DFT (r2SCAN) predicts that MgTaOs2 (Fm-3m) has a density of 15.89 g cm⁻³, a formation energy with respect to competing phases of 82 meV per atom, an atomisation energy per atom of 6.71 eV atom⁻¹ and a DOS at E_F of 0.75 per eV per atom.

DFT (PBEsol) gives ErCr4Al8 (I4/mmm) (along: 0 0 1) an ideal tensile strength σ_ideal of 17.7 GPa and an elongation at peak tensile stress of 32 %.

SCAN gives rock salt SrO a calculated VBM–CBM gap of 3.78 eV. In the lab, it shows a band gap of 5.77 eV.

vdW-DF-cx gives CuSbSe (Pmn21) a total magnetic moment per atom of 0.00 μB/atom.

DFT (PBEsol) gives Ti3Ir3Al2 (P4/mmm) a calculated VBM–CBM gap of 0.00 eV.

DFT (r2SCAN) predicts that Cr2AlC MAX phase has an E_form of -0.13 eV atom⁻¹.

DFT (r2SCAN) predicts that Zr2Si (I4/mcm) has an E_form of -0.83 eV atom⁻¹. Experiment gives Zr2Si (I4/mcm) a formation enthalpy of -208.36 kJ/mol (298 K).

DFT (r2SCAN) gives Sc3Au4Zn2 (Amm2) a bulk modulus K of 110 GPa.

DFT (r2SCAN) predicts that KSc2F7 (Cmmm) has an E_form of -4.06 eV atom⁻¹.

derived from the RPA on the spins' coupling (on r²SCAN+U's orbitals) predicts that Tl2MnSnTe4 (I-42m) has a RPA energy of the ferromagnetic state relative to the most stable antiparallel order of 8 meV per magnetic atom.

derived from r²SCAN and from AFQMC on cohesion (with the RPA's size correction) gives 3C-SiC an E_coh/V (AFQMC) of 0.626 eV/Å³.

r²SCAN+rVV10 gives SnBi4Po7 (P-3m1) a V/N of 36.3 Å3/atom.

hybrid DFT (HSE06) gives Li2Ta4O11 (R-3c) a calculated VBM–CBM gap of 5.02 eV.

DFT (r2SCAN) predicts that the (20-23) surface plane of Ti2MnFe3 (P63/mmc) has a surface formation energy of 2.55 J m-2.

GW (G0W0 from HSE06) gives Zn4SeS3 (R3m) a calculated VBM–CBM gap of 3.37 eV.

DFT (r2SCAN) gives MoZn7 (Fm-3m) a V/N of 14.3 Å3/atom.